Computed values

Q: What does DFT-r2SCAN give for substitutional Fe on the Ni site in orthorhombic Al6Cu3Ni2Co [Cmmm, #65] (1 in 4)?
A: The average DOS within approximately ±0.4 eV of the Fermi level is 0.288 states/eV per atom and the spin polarization ratio near the Fermi energy is -9.29 %.

Q: What does DFT-PBEsol give for Mn substituting for Co (9-fold site) in Y6Co2Zn [Immm] (1 in 8)?
A: The average DOS within approximately ±0.4 eV of the Fermi level is 1.034 states/eV per atom, the spin polarization ratio near the Fermi energy is -6.22 %, the total magnetization of the cell is 2.642 μ_B and the maximum site-projected spin moment is 1.960 μ_B.

Q: What does MS1 give for a neutral S-on-Se antisite in NbSnS2Se2 [P-3m1] (24-atom cell)?
A: The average DOS within approximately ±0.4 eV of the Fermi level is 0.294 states/eV per atom.

Task: estimate the DFT-PBEsol result for a neutral missing Sr atom in tetragonal GaZnPd2Sr [I-4m2, #119] (25-atom cell).
Answer: average DOS within approximately ±0.4 eV of the Fermi level 0.421 states/eV per atom